Calculated properties

Crystal  Space group  Theory  Bulk modulus [GPa]
AlPd<sub>6</sub>Ti<sub>5</sub>  Immm  r²SCAN  164
Bi<sub>2</sub>Ti<sub>4</sub>P  I4/mcm  r²SCAN  91